Q: What does r2SCAN give for a MgTiN2(10-14) slab in R-3m (MgTiN2 termination above MgTiN2)?
A: The theoretical band gap at the surface is 0.64 eV.

Task: estimate the r2SCAN result for a Sc3AlO6(11-20) slab in R-3 (a half layer of Sc termination above O).
Answer: theoretical band gap at the surface 3.12 eV

Q: What does r2SCAN give for a RhSiTe(001) slab in P21/c (Te termination above Si)?
A: The theoretical band gap at the surface is 0.00 eV.

Q: What does r2SCAN give for a TbBi2O4Br(001) slab in P4/mmm (a half layer of Br termination above Bi) (remark: 4f levels left out)?
A: The theoretical band gap at the surface is 1.68 eV.

Q: What does r2SCAN give for a CaGa2O4(100) slab in Pna21 (O (out of 3 O) termination above 2 O (out of 3 O) and CaO)?
A: The theoretical band gap at the surface is 3.14 eV.

Q: What does r2SCAN+rVV10 give for a TlYTe2(01-12) slab in R-3m (Te termination above TlY)?
A: The theoretical band gap at the surface is 0.77 eV.

Task: estimate the r2SCAN+rVV10 result for the (110) surface of Cs2SnI6 in Fm-3m (ending in half a plane of I over Cs2SnI2).
Answer: theoretical band gap at the surface 0.26 eV

Q: What does r2SCAN give for a Bi2W2O9(010) slab in Pbcn (2 O termination above 4 O)?
A: The theoretical band gap at the surface is 2.82 eV.

Q: What does r2SCAN+rVV10 give for an olivine-type Ca2SnS4(121) slab (S termination above 2 S)?
A: The theoretical band gap at the surface is 1.82 eV.

Task: estimate the r2SCAN result for the (100) surface of NaMgAs in P4/nmm (ending in NaMgAs over NaMgAs).
Answer: theoretical band gap at the surface 1.59 eV

Q: What does r2SCAN+U give for a SrMn(CO3)2(01-12) slab in R-3 (a half layer of O termination above C, O, a half layer of O and SrMn)?
A: The theoretical band gap at the surface is 4.29 eV.

Q: What does r2SCAN give for a Cu2MnGeS4(110) slab in Pmn21 (MnS termination above CuS)?
A: The theoretical band gap at the surface is 1.14 eV.

Q: What does r2SCAN give for an InAl2N3(310) slab in Cmc21 (InAlN2 termination above Al)?
A: The theoretical band gap at the surface is 1.69 eV.

Q: What does r2SCAN+rVV10 give for an alpha-GaGeTe(0001) slab (Te termination above Ga)?
A: The theoretical band gap at the surface is 0.53 eV.

Q: What does r2SCAN give for the (11-24) surface of Sr2CuAgAs2 in P-6m2 (ending in Sr2CuAgAs2 over Sr2CuAgAs2)?
A: The theoretical band gap at the surface is 0.09 eV.

Task: estimate the r2SCAN result for a BiMnS2Cl(101) slab in Pnma (Cl termination above S).
Answer: theoretical band gap at the surface 1.70 eV